We ran r2SCAN+rVV10 shifted to the HSE06 gap on Tl<sub>2</sub>HgCl<sub>2</sub> in Cmcm and found that its computed absorption edge offset above E<sub>g</sub> is 0.33 eV, its absorption threshold for vertical transitions at α = 10 μm⁻¹ is 2.79 eV, its α at 589 nm (direct transitions only) is 7.5 per μm and its ideal solar cell efficiency for a 0.5 μm thick absorber with direct absorption only is 22.5 %.
When Hg<sub>3</sub>AsSe<sub>4</sub>Br in P6<sub>3</sub>mc is calculated with r2SCAN+rVV10 shifted to the HSE06 gap, the computed absorption edge offset above E<sub>g</sub> is 0.28 eV, the absorption threshold for vertical transitions at α = 10 μm⁻¹ is 2.56 eV, the α at 589 nm (direct transitions only) is 0.00 per μm and the ideal solar cell efficiency for a 0.5 μm thick absorber with direct absorption only is 15.7 %.